Computed values

| Formula | Space group | Case | Method | Remark | Result |
|---|---|---|---|---|---|
| zincite (zinc monoxide) | - | bismuth dopant on a zinc site (Bi_Zn), spin magnetic moments of 0 and 1 μB in charge states +3 and +2, respectively | r2SCAN | one charge would lose its carrier to a band; this method missed its lab check | (+3/+2) defect level above the top of the valence band -0.78 eV; (+3/+2) defect level below the bottom of the conduction band 2.04 eV |
| monoclinic zirconium(IV) oxide | #14 | barium dopant on a zirconium site (Ba_Zr), spin magnetic moments of 2 and 1 μB in charge states +2 and +1, respectively | HSE06 | the same atoms are lower as another defect; the host itself traps this carrier about as well | (+2/+1) defect level above the top of the valence band 0.57 eV; (+2/+1) defect level below the bottom of the conduction band 4.72 eV |
| diamond cubic elemental silicon | - | zinc–copper complex (Zn_Si–Cu_i), spin magnetic moments of 1 and 0 μB in charge states 0 and -1, respectively | r2SCAN | this method missed its lab check | (0/-1) defect level above the top of the valence band 0.22 eV; (0/-1) defect level below the bottom of the conduction band 0.56 eV |
| cubic gallium monophosphide | - | arsenic dopant on a gallium site (As_Ga), most stable configuration of each charge state | DD-r²SCAN | the same atoms are lower as another defect; not checked against measurements | (+2/+1) defect level above the top of the valence band 0.74 eV; linear pressure coefficient of ε(+2/+1) − E_VBM 13 meV/GPa; pressure coefficient of the (+2/+1) transition level relative to the conduction band, as depth below the CBM -31 meV/GPa |
| bixbyite diindium trioxide | - | nitrogen–zinc complex (N_O–Zn_In), most stable configuration of each charge state | HSE06 | its two charges lie on unlike sites or axes; not checked against measurements | (+3/+2) defect level above the top of the valence band 1.22 eV; linear pressure coefficient of ε(+3/+2) − E_VBM -37 meV/GPa; pressure coefficient of the (+3/+2) transition level relative to the conduction band, as depth below the CBM 74 meV/GPa |
| rhombohedral dibismuth triselenide | #166 | platinum dopant on a bismuth site (Pt_Bi) | r²SCAN+rVV10 with HSE06 band edges | spin-orbit coupling matters here, and is left out; less sure for a partly filled d or f shell; a charge may not be stable; this method missed its lab check | (+1/-1) defect level above the top of the valence band 0.73 eV; (+1/-1) defect level below the bottom of the conduction band 0.08 eV |
| rutile SnO2 | P42/mnm | N on O's site next to Zn on Sn's site, in its lowest form at each charge | r2SCAN | not checked against measurements | (+2/0) defect level above the top of the valence band 1.25 eV; linear pressure coefficient of ε(+2/0) − E_VBM -8 meV/GPa; pressure coefficient of the (+2/0) transition level relative to the conduction band, as depth below the CBM 62 meV/GPa |
| MgZnO2 | #26 | potassium dopant on a magnesium site (K_Mg), alloy with an ordered atomic arrangement | r²SCAN with HSE06 band edges + a polaron self-interaction correction | the host's gap may be too narrow; this method missed its lab check | (0/-1) defect level above the top of the valence band 1.42 eV; (0/-1) defect level below the bottom of the conduction band 2.45 eV |
| added Be atom in a-SiN:H (H content 20 at.%) | - | average of the lowest-energy sites of the cells | DD-PBE0 on r²SCAN geometries | not checked against measurements; the glass is a bond-switching model; the guest binds to a flaw of the glass in some cells | (+2/0) defect level above the top of the valence band 2.29 eV |
| β-trisilicon tetranitride | - | boron–silicon complex (B_Si–Si_N), at the N site with 3 Si neighbors (average distance 1.74 Å), spin moment 1 μB in the -1 charge state and 0 μB in the -2 charge state, with the -1 charge state in a metastable structure | HSE06 | one charge is never the lowest (negative U); the same atoms are lower as another defect | (-1/-2) defect level above the top of the valence band 3.52 eV; (-1/-2) defect level below the bottom of the conduction band 2.25 eV |
| Co on W's site beside an adatom of H in free-standing monolayer 2H-WSe2 | - | - | rev-vdW-DF2 | such values missed their lab check | (+1/0) defect level above the top of the valence band 0.19 eV; (+1/0) defect level below the bottom of the conduction band 1.41 eV; position of the +1/0 defect transition level relative to E_vac -5.12 eV; (0/-1) defect level above the top of the valence band 1.07 eV; (0/-1) defect level below the bottom of the conduction band 0.53 eV; position of the 0/-1 defect transition level relative to E_vac -4.24 eV |
| monoclinic hafnium(IV) oxide | #14 | lutetium–tantalum complex (Lu_Hf–Ta_Hf), most stable configuration of each charge state | HSE06 | not checked against measurements | (+1/0) defect level above the top of the valence band 0.30 eV; linear pressure coefficient of ε(+1/0) − E_VBM -3 meV/GPa; pressure coefficient of the (+1/0) transition level relative to the conduction band, as depth below the CBM 3 meV/GPa |